First-principles data

When the reaction [C2H3O2]* + Hf(OtBu)4 → OtBu* + [C2H3O2]Hf(OtBu)3* (Hf(OtBu)4 = tetrakis(tert-butoxo)hafnium) at a full inhibitor layer of acetic acid (bound by AcOH + OH* → C2H3O2* + H2O; 6.7 per nm²) on amorphous HfO2 with 6.7 OH per 100 Å² of surface (1.19 nm² periodic slab model) is calculated with r²SCAN+rVV10 (remark: not checked against measurements; from a constrained structure, not a true saddle; one patch of a glass that a learned potential made; other bonds change too), the apparent activation energy relative to the separated reactants is 0.82 eV.